First-principles data

r2SCAN+U and HSE06 gives RuMnBa₄O₈ (Cmmm) a high-frequency dielectric constant of 4.85, an ε_ion of 14.9, an index of refraction (n) of 2.20, a birefringence of 0.029, a sub-bandgap reflectance of 0.141 and an electronic contribution to the polarizability of 29.0 Å³ per formula unit.

r2SCAN and HSE06 predicts that CuBa₂O₂F₂ (I4/mmm) has a high-frequency dielectric constant of 3.51, an ε_ion of 8.67, an index of refraction (n) of 1.87, a birefringence of 0.212, a sub-bandgap reflectance of 0.092 and an electronic contribution to the polarizability of 12.2 Å³ per formula unit.

Experiment gives Al2O3 (corundum, R-3c) a size of the birefringence of 0.008 (single crystal, visible). Experiment gives Al2O3 (phase not stated) an electronic permittivity of 3.1 (square of refractive index). Experiment gives Al2O3 (sapphire, R-3c) a refractive index of 1.762 (mean index). r2SCAN gives kappa-Al₂O₃ a high-frequency dielectric constant of 3.03, an ε_ion of 8.32, an index of refraction (n) of 1.74, a birefringence of 0.010, a sub-bandgap reflectance of 0.073 and an electronic contribution to the polarizability of 4.32 Å³ per formula unit.

HSE06 predicts that BaMn₃P₃O₁₂ (Imma) has a high-frequency dielectric constant of 3.27, an index of refraction (n) of 1.81, a birefringence of 0.188, a sub-bandgap reflectance of 0.083 and an electronic contribution to the polarizability of 25.2 Å³ per formula unit.

r2SCAN predicts that Zn5Se4S (P3m1) has a high-frequency dielectric constant of 6.12, an ε_ion of 3.04, an index of refraction (n) of 2.47, a birefringence of 0.019, a sub-bandgap reflectance of 0.180 and an electronic contribution to the polarizability of 33.3 Å³ per formula unit.

HSE06 predicts that SrCu3Sn4O12 (Im-3) has a high-frequency dielectric constant of 4.28, an index of refraction (n) of 2.07, a birefringence of 0.000, a sub-bandgap reflectance of 0.121 and an electronic contribution to the polarizability of 28.4 Å³ per formula unit.

r2SCAN+U and HSE06 predicts that AlInMnF₆ (P312) has a high-frequency dielectric constant of 2.33, an ε_ion of 10.5, an index of refraction (n) of 1.53, a birefringence of 0.005, a sub-bandgap reflectance of 0.043 and an electronic contribution to the polarizability of 10.6 Å³ per formula unit.

r2SCAN predicts that V₃LiO₈ (P2₁/m) (remark: has imaginary modes) has a high-frequency dielectric constant of 5.12, an index of refraction (n) of 2.26, a birefringence of 0.589, a sub-bandgap reflectance of 0.150, an electronic contribution to the polarizability of 18.6 Å³ per formula unit and a highest polar longitudinal optical phonon frequency of 1065 cm-1.

HSE06 predicts that BiAuCaBa (F4̄3m) has a high-frequency dielectric constant of 22.7, an index of refraction (n) of 4.77, a birefringence of 0.000, a sub-bandgap reflectance of 0.427 and an electronic contribution to the polarizability of 26.3 Å³ per formula unit.

r2SCAN gives Ba3ZnSb2O9 (P63/mmc) a high-frequency dielectric constant of 3.96, an ε_ion of 15.9, an index of refraction (n) of 1.99, a birefringence of 0.032, a sub-bandgap reflectance of 0.109 and an electronic contribution to the polarizability of 25.6 Å³ per formula unit.

r2SCAN gives SnGe₂O₄ (P4₂/mbc) a high-frequency dielectric constant of 4.54, an ε_ion of 8.38, an index of refraction (n) of 2.13, a birefringence of 0.068, a sub-bandgap reflectance of 0.130 and an electronic contribution to the polarizability of 13.6 Å³ per formula unit.

Experiment gives Dy2O3 (C2/m) a refractive index of 2.035 (B-type, at 589 nm, only one index listed). Experiment gives Dy2O3 (phase not stated) an electronic permittivity of 3.42 (optical-region permittivity, evaporated thin film, amorphous or polycrystalline). HSE06 gives monoclinic Dy₂O₃ a high-frequency dielectric constant of 3.89, an index of refraction (n) of 1.97, a birefringence of 0.037, a sub-bandgap reflectance of 0.107 and an electronic contribution to the polarizability of 8.01 Å³ per formula unit.

r2SCAN+U and HSE06 gives GaFeSbO₆ (C2/c) a high-frequency dielectric constant of 7.26, an ε_ion of 21.8, an index of refraction (n) of 2.70, a birefringence of 1.495, a sub-bandgap reflectance of 0.210 and an electronic contribution to the polarizability of 15.6 Å³ per formula unit.

r2SCAN and r2SCAN+rVV10 predicts that Ag₂AsPS₄ (P1) has a high-frequency dielectric constant of 6.85, an ε_ion of 2.00, an index of refraction (n) of 2.62, a birefringence of 0.370, a sub-bandgap reflectance of 0.200 and an electronic contribution to the polarizability of 28.8 Å³ per formula unit.

HSE06 gives In₂CoGeO₆ (R3) a high-frequency dielectric constant of 4.15, an index of refraction (n) of 2.04, a birefringence of 0.061, a sub-bandgap reflectance of 0.117 and an electronic contribution to the polarizability of 13.6 Å³ per formula unit.

r2SCAN predicts that AlBaH₅ (Pna2₁) has a high-frequency dielectric constant of 4.33, an ε_ion of 11.0, an index of refraction (n) of 2.08, a birefringence of 0.025, a sub-bandgap reflectance of 0.123 and an electronic contribution to the polarizability of 10.3 Å³ per formula unit.